Calculated properties

Mo(C6H6)2 on non-crystalline SiO2 with 4.1 F per nm², coverage 0.69 per nm², intact by rev-vdW-DF2//r2SCAN+rVV10 (remark: not checked against measurements; one small patch, and a learned potential made the glass; the surface is metastable, as it has a lower form) -> ΔE_ads (negative means binding) -0.54 eV
trifluoroacetylacetone (enol) adsorbed on hydroxylated monoclinic HfO2(-111), with 2.3 terminal OH and 2.3 bridging OH per nm², coverage 0.76 per nm², intact by RPBE-D3//r2SCAN+rVV10 (remark: not checked against measurements; at best metastable, as a reacted form is lower in r2SCAN+rVV10) -> ΔE_ads (negative means binding) -0.70 eV
CH2CHCHCH2 adsorbed on Rh(211) by RPBE//rev-vdW-DF2 (remark: the same calculation in rev-vdW-DF2 missed its lab check) -> binding energy to the surface (negative if bound) -1.74 eV, formation energy ΔEf with respect to gaseous CH4 and H2 3.33 eV
SiH2I2 adsorbed on hydroxylated α-Al2O3(0001), with 15.3 bridging OH per nm², coverage 0.73 per nm², intact by r2SCAN+rVV10 (remark: not checked against measurements) -> ΔE_ads (negative means binding) -0.75 eV
H2O2 on Si(100)-(2×1) where every dimer carries one NH2 on one atom and one H on the other, the NH2 always on the same side of the row, coverage 0.85 per nm², intact by rev-vdW-DF2//r2SCAN+rVV10 (remark: not checked against measurements; at best metastable, as a reacted form is lower in r2SCAN+rVV10) -> ΔE_ads (negative means binding) -0.62 eV
BuSH adsorbed on 4H-SiC(0001), with one OH on each top Si atom, coverage 1.02 per nm², intact by r2SCAN+rVV10 (remark: not checked against measurements; an idealized termination) -> ΔE_ads (negative means binding) -0.54 eV
MoOF4 adsorbate on Mo(321) by optB88-vdW//rev-vdW-DF2 (remark: the same calculation in rev-vdW-DF2 missed its lab check; some starts fell apart, so it may be short-lived) -> binding energy to the surface (negative if bound) -4.45 eV, formation energy taking Mo(s), HF(g), H2O(g) and H2(g) as the reference states -6.10 eV
octafluorocyclobutane adsorbed on bare bixbyite In2O3(111), coverage 0.56 per nm², intact by HSE06-D3//r2SCAN+rVV10 (remark: not checked against measurements) -> ΔE_ads (negative means binding) -0.47 eV
COS precursor or gas species adsorbed on hydroxylated anatase TiO2(001), terminal OH site density 4.7/nm², coverage 0.78 per nm², intact by rev-vdW-DF2//r2SCAN+rVV10 (remark: not checked against measurements; the real surface's reconstruction is left out) -> ΔE_ads (negative means binding) -0.34 eV
SiH4* on Si-terminated tetragonal MoSi2(112) precovered with 16.9 Si*/nm², 1.24 nm² cell by r2SCAN+rVV10//rev-vdW-DF2 (remark: the same calculation in rev-vdW-DF2 missed its lab check on clean surfaces; the surface itself rearranges; the layer rearranges into a lower form than its reference; the layer has a lower arrangement that the search missed) -> binding energy to the surface (negative if bound) -0.29 eV, change in adsorption energy relative to the clean surface (positive = weaker binding) -0.07 eV
HI on I-precovered Ru(0001) (5.9 I/nm²), 1.02 nm² cell by RPBE//rev-vdW-DF2 (remark: the same calculation in rev-vdW-DF2 missed its lab check on clean surfaces) -> binding energy to the surface (negative if bound) 0.16 eV
SF6 on AlN(0001) terminated by a 3:1 mix of NH2 and NH3 on the top Al atoms, coverage 1.00 per nm², intact by RPBE-D3//r2SCAN+rVV10 (remark: not checked against measurements; the slab has an unscreened polarization field) -> ΔE_ads (negative means binding) -0.20 eV